Calculated properties

At the transition-state theory on ωB97M-V//r2SCAN+rVV10 level, the reaction Ru(PhEt)(Et-chd) → Ru(PhEt)* + Et-chd (Ru(PhEt)(Et-chd) = (1-ethyl-1,4-cyclohexadiene)(ethylbenzene)ruthenium) on hydroxylated m-ZrO<sub>2</sub>(-111) with 4.5 × 10¹⁴ bridging OH/cm² (1.33 nm² surface unit cell, gas-phase pressure of 10 Pa) (remark: r2SCAN+rVV10 missed its lab check on sticking probabilities; a lower path may exist; a structure isn't fully relaxed; with estimated vibrations) shows a log10 of the net rate per site in s⁻¹ at 150 °C, ignoring competing reactions of -11.9, a log10 of the net rate per site in s⁻¹ at 250 °C, ignoring competing reactions of -9.8, a log10 of the net rate per site in s⁻¹ at 350 °C, ignoring competing reactions of -8.5 and a log10 of the net rate per site in s⁻¹ at 450 °C, ignoring competing reactions of -7.5. At the transition-state theory on ωB97M-V//r2SCAN+rVV10 level, the reaction N-H* + MoO2Cl2 → N-MoO2Cl* + HCl at a full inhibitor layer of acetylacetone (enol) (bound by Hacac + NH2* → C5H7O2* + NH3; 3.4 per nm²), less one molecule per cell, on amorphous Si3N4 with 4.3 NH2 and 4.3 NH per nm² (1.16 nm² cell, gas at 10 Pa) (remark: not checked against measurements; its edge-sharing tetrahedra may be unusually reactive; one patch of a glass that a learned potential made; the slab has a lower form; with estimated vibrations) shows a log10 of the net rate per site in s⁻¹ at 250 °C, ignoring competing reactions of -2.0, a log10 of the net rate per site in s⁻¹ at 400 °C, ignoring competing reactions of -1.9 and a log10 of the net rate per site in s⁻¹ at 550 °C, ignoring competing reactions of -1.7. At the transition-state theory on ωB97M-V//r2SCAN+rVV10 level, the reaction WCl4* + H2 → WHCl3* + HCl on amorphous Al2O3 with 7.2 OH per nm², carrying the product of O-H* + WCl5 → O-WCl4* + HCl (1.11 nm² cell, gas at 10 Pa) (remark: not checked against measurements; one patch of a glass that a learned potential made; the precursor's own reaction is doubtful; the slab has a lower form) shows a log10 of the net rate per site in s⁻¹ at 150 °C, ignoring competing reactions of -11.7, a log10 of the net rate per site in s⁻¹ at 250 °C, ignoring competing reactions of -9.0, a log10 of the net rate per site in s⁻¹ at 350 °C, ignoring competing reactions of -7.1 and a log10 of the net rate per site in s⁻¹ at 450 °C, ignoring competing reactions of -5.8. According to transition-state theory on HSE06-D3(BJ)//r2SCAN+rVV10, the reaction aniline → NHPh* + H* (by N-H scission, opening one of the surface's Si-O bonds) on dried amorphous SiO<sub>2</sub> surface exposing strained Si sites (free OH density 1.4 nm⁻²) (1.45 nm² surface unit cell, gas-phase pressure of 10 Pa) (remark: r2SCAN+rVV10 missed its lab check on sticking probabilities; one patch of a glass that a learned potential made; the product can fall back, so it assumes a further step that takes 1 s; the slab has a lower form) has a log10 of the net rate per site in s⁻¹ at 150 °C, ignoring competing reactions of 3.8, a log10 of the net rate per site in s⁻¹ at 250 °C, ignoring competing reactions of 3.2, a log10 of the net rate per site in s⁻¹ at 350 °C, ignoring competing reactions of 2.4 and a log10 of the net rate per site in s⁻¹ at 450 °C, ignoring competing reactions of 0.3. According to transition-state theory on ωB97M-V//r2SCAN+rVV10, the reaction O-H* + Hf(MeCp)2Me2 → O-Hf(MeCp)Me2* + MeCpH (Hf(MeCp)2Me2 = dimethylbis(methylcyclopentadienyl)hafnium) at a full inhibitor layer of bis(dimethylamino)dimethylsilane (bound by SiMe2(NMe2)2 + H* → SiC4H12N* + C2H7N; 1.7 per nm²), less one molecule per cell, on amorphous HfO2 with 6.7 OH per nm² (1.19 nm² cell, gas at 10 Pa) (remark: not checked against measurements; a surface atom is drawn up, over an unknown barrier; an unconfirmed saddle; one patch of a glass that a learned potential made; with estimated vibrations) has a log10 of the net rate per site in s⁻¹ at 150 °C, ignoring competing reactions of -19.9, a log10 of the net rate per site in s⁻¹ at 250 °C, ignoring competing reactions of -15.3 and a log10 of the net rate per site in s⁻¹ at 350 °C, ignoring competing reactions of -13.3. At the transition-state theory on optB88-vdW//r2SCAN+rVV10 level, the reaction Hf(NMe2)4 → C8H23HfN4* + H* (by C-H scission; Hf(NMe2)4 = tetrakis(dimethylamido)hafnium) at a full inhibitor layer of p-toluidine (bound by toluidine → C7H8N* + ½ H2; 2.0 per nm²), less one molecule per cell, on W (110), bare (1.48 nm² surface unit cell, gas-phase pressure of 10 Pa) (remark: not checked against measurements; assumes that the H is carried off; with estimated vibrations) shows a log10 of the net rate per site in s⁻¹ at 150 °C, ignoring competing reactions of -0.2, a log10 of the net rate per site in s⁻¹ at 250 °C, ignoring competing reactions of -1.4 and a log10 of the net rate per site in s⁻¹ at 350 °C, ignoring competing reactions of -2.3. At the transition-state theory on r2SCAN+rVV10 level, the reaction Ta(NMe2)5 → Ta(NMe2)4* + NMe2* (Ta(NMe2)5 = pentakis(dimethylamido)tantalum) at a full inhibitor layer of aniline (bound by aniline → C6H6N* + ½ H2; 1.9 per nm²) on Ru (0001), bare (1.57 nm² surface unit cell, gas-phase pressure of 10 Pa) (remark: not checked against measurements; a product has no bond to the surface, and might desorb; the product can fall back, so it assumes a further step that takes 1 s; with estimated vibrations) shows a log10 of the net rate per site in s⁻¹ at 150 °C, ignoring competing reactions of -15.7, a log10 of the net rate per site in s⁻¹ at 250 °C, ignoring competing reactions of -14.0 and a log10 of the net rate per site in s⁻¹ at 350 °C, ignoring competing reactions of -13.7. According to transition-state theory on r2SCAN+rVV10, the reaction MoO2(acac)2 → C10H13MoO6* + H* (by C-H scission; MoO2(acac)2 = bis(acetylacetonato)dioxomolybdenum) at a full inhibitor layer of aniline (bound by aniline → C6H6N* + ½ H2; 2.6 per nm²), less one molecule per cell, on Mo (110), bare (1.54 nm² surface unit cell, gas-phase pressure of 10 Pa) (remark: not checked against measurements; assumes that the H is carried off; with estimated vibrations) has a log10 of the net rate per site in s⁻¹ at 150 °C, ignoring competing reactions of 1.0, a log10 of the net rate per site in s⁻¹ at 250 °C, ignoring competing reactions of 3.3 and a log10 of the net rate per site in s⁻¹ at 350 °C, ignoring competing reactions of 4.0. At the transition-state theory on optB88-vdW//r2SCAN+rVV10 level, the reaction MoO2Cl2 → MoO2Cl* + Cl* at a full inhibitor layer of acetylacetone (enol) (bound by Hacac → C5H7O2* + ½ H2; 3.4 per nm²), less one molecule per cell, on bare TiN(100) slab (1.78 nm² surface unit cell, gas-phase pressure of 10 Pa) (remark: not checked against measurements; from a constrained structure, not a true saddle; its electronic state is in doubt; the adsorbed precursor is ionized, so this holds only at about one per cell; the rate leaves out the wait in a deeper state, so may be far too fast; the top may be a constrained point on the way into the layer; with estimated vibrations) shows a log10 of the net rate per site in s⁻¹ at 250 °C, ignoring competing reactions of 4.2, a log10 of the net rate per site in s⁻¹ at 400 °C, ignoring competing reactions of 4.1 and a log10 of the net rate per site in s⁻¹ at 550 °C, ignoring competing reactions of 3.8. According to transition-state theory on ωB97M-V//r2SCAN+rVV10, the reaction Mo(CO)5* + H2 → Mo(CO)4(H2)* + CO on AlN(0001), with NH2 on three in four of the top Al atoms and NH3 on the rest, carrying the product of Mo(CO)6 → Mo(CO)5* + CO (1.00 nm² surface unit cell, gas-phase pressure of 10 Pa) (remark: not checked against measurements; a lower path may exist; the ligand could probably leave far faster unaided; the polar slab has an unscreened field; the saddle may be that of another motion) has a log10 of the net rate per site in s⁻¹ at 150 °C, ignoring competing reactions of -7.1, a log10 of the net rate per site in s⁻¹ at 250 °C, ignoring competing reactions of -4.3, a log10 of the net rate per site in s⁻¹ at 350 °C, ignoring competing reactions of -2.4 and a log10 of the net rate per site in s⁻¹ at 450 °C, ignoring competing reactions of -1.0. At the transition-state theory on r2SCAN+rVV10 level, the reaction Hf(NMe2)4 → C8H23HfN4* + H* (by C-H scission; Hf(NMe2)4 = tetrakis(dimethylamido)hafnium) at a full inhibitor layer of hexafluoroacetylacetone (enol) (bound by Hhfac → C5HO2F6* + ½ H2; 2.7 per nm²), less one molecule per cell, on Cu (111), bare (1.48 nm² surface unit cell, gas-phase pressure of 10 Pa) (remark: not checked against measurements; a product has no bond to the surface, and might desorb; an unconfirmed saddle; assumes that the H is carried off; the inhibitors move aside, over an unknown barrier; with estimated vibrations) shows a log10 of the net rate per site in s⁻¹ at 150 °C, ignoring competing reactions of 1.4, a log10 of the net rate per site in s⁻¹ at 250 °C, ignoring competing reactions of 0.1 and a log10 of the net rate per site in s⁻¹ at 350 °C, ignoring competing reactions of -0.7. According to transition-state theory on r2SCAN+rVV10, the reaction O-H* + HfCl4 → O-HfCl3* + HCl at a full inhibitor layer of butanethiol (bound by BuSH + OH* → C4H9S* + H2O; 5.6 per nm²), less one molecule per cell, on Cu<sub>2</sub>O(100) with bridging OH at an areal density of 5.6/nm², standing in for copper's native oxide (1.43 nm² surface unit cell, gas-phase pressure of 10 Pa) (remark: not checked against measurements; with estimated vibrations) has a log10 of the net rate per site in s⁻¹ at 150 °C, ignoring competing reactions of -5.5, a log10 of the net rate per site in s⁻¹ at 250 °C, ignoring competing reactions of -4.6 and a log10 of the net rate per site in s⁻¹ at 350 °C, ignoring competing reactions of -3.9. At the transition-state theory on HSE06-D3(BJ)//r2SCAN+rVV10 level, the reaction Si-H* + SiMe3(NMe2) → Si-SiMe3* + HNMe2 (SiMe3(NMe2) = (dimethylamino)trimethylsilane) on Si(100)-2×1:H, with a single H on every dimer atom (1.18 nm² surface unit cell, gas-phase pressure of 10 Pa) (remark: r2SCAN+rVV10 missed its lab check on sticking probabilities) shows a log10 of the net rate per site in s⁻¹ at 150 °C, ignoring competing reactions of -10.7, a log10 of the net rate per site in s⁻¹ at 250 °C, ignoring competing reactions of -9.0, a log10 of the net rate per site in s⁻¹ at 350 °C, ignoring competing reactions of -7.9 and a log10 of the net rate per site in s⁻¹ at 450 °C, ignoring competing reactions of -7.0. At the transition-state theory on optB88-vdW//r2SCAN+rVV10 level, the reaction [C4H9S]* + MoO2Cl2 → Cl* + [C4H9S]MoO2Cl at a full inhibitor layer of butanethiol (bound by BuSH + OH* → C4H9S* + H2O; 4.1 per nm²) on amorphous WO<sub>3</sub> with 4.1 OH/nm² (model of the native oxide on W) (1.46 nm² surface unit cell, gas-phase pressure of 10 Pa) (remark: not checked against measurements; from a constrained structure, not a true saddle; one patch of a glass that a learned potential made; the separated products may be too high; with estimated vibrations) shows a log10 of the net rate per site in s⁻¹ at 250 °C, ignoring competing reactions of -8.0, a log10 of the net rate per site in s⁻¹ at 400 °C, ignoring competing reactions of -6.4 and a log10 of the net rate per site in s⁻¹ at 550 °C, ignoring competing reactions of -5.3.